Computed values

C15H17ClCuN2O2 in No. 2 / r2SCAN+rVV10 / copper electric field gradient (V_zz): -3.52 ×10²¹ V/m² / (V_xx − V_yy)/V_zz at the Cu site: 0.71 / abs(C_Q) for Cu: 18.7 MHz / highest ν_NQR(Cu): 10.1 MHz / chlorine electric field gradient (V_zz): 12.0 ×10²¹ V/m² / (V_xx − V_yy)/V_zz at the Cl site: 0.24
BaAu4In2 in No. 139 / r²SCAN / minimum Au–Au interatomic distance: 2.80 Å / minimum In–In interatomic distance: 2.95 Å / nearest-neighbour Ba–Au distance: 3.19 Å
PdAlF6 in No. 2 / r²SCAN / mean Bader atomic volume of palladium: 12.0 Å³ / mean Bader atomic volume of aluminum: 3.0 Å³ / mean Bader atomic volume of fluorine: 12.8 Å³
SrAl2Si2O8 in P21/c / r²SCAN / energy above the convex hull: 0.0 meV per atom / atomisation energy per atom: 6.43 eV per atom / density: 3.10 g/cm^3 [lab value: SrAl2Si2O8 (triclinic, P-1): density = 3.12 g/cm³]